DFT results

According to ωB97X-D3(BJ), the exchange reaction Rh(CH3)3F3(g) + Al(CH3)3(g) → Rh(CH3)4F2(g) + Al(CH3)2F(g) (remark: a species has a lower, rearranged form) has a Rh–F interatomic distance for the bond that reacts in the first reactant of 1.84 Å, a Rh–F Mayer bond order in the first reactant (reacting bond) of 0.77 and a Hirshfeld charge of Rh in the first reactant of 0.67 e.
According to TASK on r2SCAN geometries, β-Ga2O3 (C2/m) with Pb on 4.17% of the Ga sites (1.6×10²¹ cm⁻³) (periodic array of neutral dopants, site beside 6 O, at the undoped r2SCAN lattice, site symmetry m, no spin-orbit coupling) (remark: not checked against measurements; another form is close in energy, and other methods may prefer it; the conduction band edge is ill-defined) has a doping-induced shift ΔE of the lowest sublevel of the split CB edge for minority-spin electrons of -1.143 eV, a spectral weight of the lowest component of the split conduction band minimum in the minority-spin channel of 45 %, a ΔE_CBM (doped − undoped, 2nd-lowest sublevel, minority spin) of 0.592 eV and a spectral weight of the second-lowest minority-spin level derived from the conduction-band edge of 53 %.